Calculated properties

compound	system	theory	remark	⁸⁹Y Fermi contact coupling a_iso [MHz]	⁸⁹Y dipolar hyperfine coupling constant T (A∥ = A_iso + 2T) [MHz]
C-type yttrium sesquioxide	Hf_{Y} center, charge 0, spin 1/2, on the Y site with 6 O at a mean 2.28 Å, about C1 symmetry, nucleus: Y with 6 O at 2.27 to 2.36 Å, 3.82 Å from the atom with the most spin	HSE06	hardly checked against measurements for such a metal; the orbital term is left out, and may be large; the isotropic part lacks core polarization	-29.0	-1.36